First-principles data

Compound; Symmetry; Case; Theory; Result
orthorhombic TiSnO4; Cmmm, No. 65; (010) face, 10.1-Å-thick slab; DFT-HSE06; electron affinity 5.18 eV
trigonal Al2NP; P3m1, No. 156; -; DFT-PBEsol; "lattice constant a 3.455 Å; lattice constant c 5.780 Å; density 2.749 g/cm³; mean distance to the nearest neighbour 2.024 Å; shortest distance between two atoms 1.898 Å"